Simulation summary

Ti2Sn in P63/mmc
functional: r²SCAN+rVV10
computed bandgap energy: 0.00 eV

PbBi₂O₄ in C2/m, #12
functional: r²SCAN
computed bandgap energy: 1.49 eV

BaLaNiSbO₆ in Cm, #8, at a pressure of 4 GPa
functional: PBEsol+DMFT
computed bandgap energy: 3.75 eV

C2H6S2 in P212121, +1.5% shear strain between [100] and [010]
functional: HSE06+D3(BJ)
remark: doubtful: the cell isn't fully relaxed
computed bandgap energy: 5.35 eV

Y2Si2O7 in P21/m, +2% biaxial strain in the (001) plane
functional: HSE
computed bandgap energy: 6.97 eV

LiYbAg₂P₂ in P3̄m1, #164
functional: BEEF-vdW
remark: doubtful: differences from other cells or methods may come from unequal k-meshes, smearings or other settings; 4f levels left out
computed bandgap energy: 0.35 eV

BaLuCuS₃ in Cmcm, #63
functional: HSE
computed bandgap energy: 2.10 eV

C₈H₈Br₄ in P2₁/c, #14
functional: DD-PBE0
computed bandgap energy: 5.75 eV

CuIn₅ in P4/mmm, #123, -3% (100) biaxial strain
functional: r²SCAN+D3(BJ)-ATM
computed bandgap energy: 0.00 eV

C₁₀H₁₆N₄O₄ in P2₁/c, #14, at a pressure of 2 GPa
functional: HSE06+D3(BJ)
computed bandgap energy: 4.76 eV

Ba3Ge4 in Immm, at 6 GPa
functional: GGA-PBEsol
computed bandgap energy: 0.00 eV

Mg8SSe7 in P3m1, -3% biaxial strain in the (0001) plane
functional: revPBE0
computed bandgap energy: 4.48 eV

V2MoGe2 in P4/mbm
functional: HSE
computed bandgap energy: 0.00 eV

Hf2CSe in P63/mmc
functional: HSE03
computed bandgap energy: 0.00 eV

In₉SnBi₂ in P4/mmm, #123, -0.5% (001) biaxial strain
functional: GGA-PBEsol
computed bandgap energy: 0.00 eV

Ni₇Ga in I4/mmm, #139, lattice fixed to that of Fe₇Ga
functional: HSEsol
computed bandgap energy: 0.00 eV